amorphous SiO2 with 4.1 OH/nm², WCl5 adsorbed on a full inhibitor layer of acetic acid (bound by AcOH + OH* → C2H3O2* + H2O; 3.4 per nm²), 1.45 nm² surface unit cell by transition-state theory on r2SCAN+rVV10 (remark: not checked against measurements; one patch of a glass that a learned potential made; the slab has a lower form; with estimated vibrations) → Arrhenius activation energy of molecular desorption (400 °C) 1.23 eV, log10 of the prefactor of molecular desorption in s⁻¹ (400 °C) 17.3, log10 of the rate constant of molecular desorption in s⁻¹ (250 °C) 5.4, log10 of the rate constant of molecular desorption in s⁻¹ (400 °C) 8.1, log10 of the rate constant of molecular desorption in s⁻¹ (550 °C) 9.7